We ran r2SCAN on ErSi/Si(001), with interfacial Ti and found that its interfacial energy σ is 0.78 J/m2.
When the junction between InP and Hg0.25Cd0.75S0.9375Se0.0625 grown on InP(110) is calculated with HSE06+SOC (remark: this method failed a lab check: barrier for electrons), the band offset CBM(Hg0.25Cd0.75S0.9375Se0.0625) − CBM(InP) is -0.428 eV.